First-principles data

Compound; Symmetry; System; Theory; Result
IrCeGe₃; No. 107; -; GGA-PBEsol; V/N 19.0 Å3/atom
LiGeBiTe₃; No. 156; -; HSE; "calculated largest eigenvalue gap in the neighborhood of the Fermi level 1.349 eV; calculated E_LUMO − E_HOMO 1.349 eV"
vanadyl molybdate (VMoO₅); No. 85; -; PBEsol+DMFT; "largest long-lived d-shell local moment in the paramagnetic state 0.799 μ_B; max. d-shell μ_inst 1.589 μ_B"
scheelite-type calcium wolframate; -; substitutional Y on the Ca site (Y_Ca), x_Y = 25%; HSE; total spin moment ms of the cell 1 μ_B